DFT results

- Au<sub>2</sub>BaSb<sub>2</sub> [P2<sub>1</sub>/m]: PET-OMat-S (machine-learned potential) (remark: without LO-TO splitting) highest-frequency Γ mode without LO–TO splitting 147 1/cm
- MgSrSb [I4/mmm], at a pressure of 4 GPa: SOGGA (remark: without LO-TO splitting) highest-frequency Γ mode without LO–TO splitting 256 1/cm